r2SCAN gives GaN4SrZr2 [Cmcm] a field gradient Vzz (Sr) of -2.30 ×10²¹ V/m², a field gradient's asymmetry (Sr) of 0.21, a quadrupole coupling size (Sr) of 17.0 MHz, a highest NQR line (Sr) of 2.82 MHz, a field gradient Vzz (Ga) of 2.36 ×10²¹ V/m² and a field gradient's asymmetry (Ga) of 0.91.
r2SCAN+rVV10 predicts that NH$_4$AgWS$_4$ [I$\bar{4}$, tetragonal] has a field gradient Vzz (S) of 4.20 ×10²¹ V/m², a field gradient's asymmetry (S) of 0.73, a quadrupole coupling size (S) of 7.05 MHz and a highest NQR line (S) of 3.82 MHz.
r2SCAN predicts that Ti$_{10}$GeBi$_6$ [P$\bar{3}$1m, trigonal] has a field gradient Vzz (Ge) of -3.18 ×10²¹ V/m², a field gradient's asymmetry (Ge) of 0.00, a quadrupole coupling size (Ge) of 15.1 MHz, a highest NQR line (Ge) of 2.51 MHz, a field gradient Vzz (Bi) of 21.8 ×10²¹ V/m² and a field gradient's asymmetry (Bi) of 0.97.
r2SCAN predicts that YSc$_2$ZnO [P4/mmm, tetragonal] has a field gradient Vzz (Zn) of 1.34 ×10²¹ V/m², a field gradient's asymmetry (Zn) of 0.00, a quadrupole coupling size (Zn) of 3.95 MHz, a highest NQR line (Zn) of 1.19 MHz, a field gradient Vzz (O) of -0.95 ×10²¹ V/m² and a field gradient's asymmetry (O) of 0.00.
r2SCAN+rVV10 gives Ca$_3$Y$_3$ScSe$_8$ [R$\bar{3}$m, rhombohedral] a field gradient Vzz (Sc) of -0.34 ×10²¹ V/m², a field gradient's asymmetry (Sc) of 0.00, a quadrupole coupling size (Sc) of 1.80 MHz and a highest NQR line (Sc) of 0.386 MHz.
r2SCAN gives Ba$_2$Ca$_2$OSe$_2$F$_2$ [I4/mmm, tetragonal] a field gradient Vzz (Se) of -2.49 ×10²¹ V/m², a field gradient's asymmetry (Se) of 0.00, a field gradient Vzz (F) of -0.51 ×10²¹ V/m² and a field gradient's asymmetry (F) of 0.00.
r2SCAN gives Er$_3$GaS$_6$ [Cmc2$_1$, orthorhombic] a field gradient Vzz (Ga) of -2.80 ×10²¹ V/m², a field gradient's asymmetry (Ga) of 0.86, a quadrupole coupling size (Ga) of 11.6 MHz and a highest NQR line (Ga) of 6.47 MHz.
r2SCAN+rVV10 gives CsRhTe$_2$ [R$\bar{3}$m, rhombohedral] a field gradient Vzz (Cs) of -13.3 ×10²¹ V/m², a field gradient's asymmetry (Cs) of 0.00, a quadrupole coupling size (Cs) of 1.10 MHz, a highest NQR line (Cs) of 0.236 MHz, a field gradient Vzz (Rh) of 1.56 ×10²¹ V/m² and a field gradient's asymmetry (Rh) of 0.00.
r2SCAN gives Y$_2$Ga$_3$Al [Cm, monoclinic] a field gradient Vzz (Al) of 1.43 ×10²¹ V/m², a field gradient's asymmetry (Al) of 0.02, a quadrupole coupling size (Al) of 5.07 MHz and a highest NQR line (Al) of 1.52 MHz.
r2SCAN gives Y$_2$BiSbO$_8$ [Cmmm, orthorhombic] a field gradient Vzz (Sb) of -14.6 ×10²¹ V/m², a field gradient's asymmetry (Sb) of 0.91, a quadrupole coupling size (Sb) of 192 MHz and a highest NQR line (Sb) of 51.5 MHz.
r2SCAN gives LaMgPt$_4$ [F$\bar{4}$3m, cubic] a field gradient Vzz (La) of 0.00 ×10²¹ V/m² and a field gradient Vzz (Mg) of 0.00 ×10²¹ V/m².
r2SCAN predicts that Nb$_2$Fe$_6$B [I4/mmm, tetragonal] has a field gradient Vzz (B) of 0.17 ×10²¹ V/m², a field gradient's asymmetry (B) of 0.00, a quadrupole coupling size (B) of 0.165 MHz and a highest NQR line (B) of 0.083 MHz.